Computed values

At the RPBE on PBEsol geometries level, substitutional Sc on the Au site at the 1/2⟨110⟩ edge dislocation in Au in Fm-3m, no. 225 (1/2⟨110⟩(111) slip system, dislocation line along ⟨112⟩, one defect every 10.0 Å along the dislocation) (remark: the same calculation in r2SCAN missed its lab check in other metals) shows a defect–dislocation binding energy, positive for attraction of 0.08 eV.
According to r²SCAN+rVV10//rev-vdW-DF2, the reaction Rh(CH2CHCH2)(CO)2* → Rh(CH2CHCH2)(CO)* + CO* on Si-terminated MnP-type RhSi(011) (axes b < a < c) precovered with 12.6 H per nm² (A = 1.58 nm²) (remark: the same calculation in rev-vdW-DF2 missed its lab check on clean surfaces' barriers; the layer rearranges into a higher form than its reference, and a lower one may exist; the surface itself rearranges; no saddle was found on the path) has an E_max(proposed path) − E(adsorbed reactant) of 1.30 eV.
According to r2SCAN, Hf on Al's site next to a vacancy of La in rhombohedral LaAlO3 in R-3c (in its lowest form at each charge) (remark: rough, as the host's stress is far from linear; not checked against measurements) has a lowest eigenvalue of the elastic dipole tensor in charge state -2, with the Fermi level at the VBM (positive for lattice expansion) of 11.9 eV, an elastic dipole P_mid (intermediate eigenvalue, positive for outward expansion of the crystal), charge -2, E_F = VBM of 18.3 eV and a maximum principal elastic dipole, charge -2, E_F − E_VBM = 0 (positive for expansion) of 20.1 eV.
According to r2SCAN, a defect pair of substitutional chlorine on the oxygen site and substitutional zinc on the aluminum site in corundum (Al2O3) (net charge 0 e) has a Bader partial charge q on one aluminum atom lying 3.1 Å from the defect center of 2.50 e, a ⟨q_Bader⟩ over 2 O atoms at 3.4 Å from the defect centre of -1.67 e, a Bader partial charge q on one aluminum atom lying 3.4 Å from the defect center of 2.52 e, a Bader partial charge q on one oxygen atom lying 3.7 Å from the defect center of -1.68 e, a Bader partial charge q on one aluminum atom lying 3.9 Å from the defect center of 2.52 e and a Bader partial charge q on one oxygen atom lying 3.9 Å from the defect center of -1.68 e.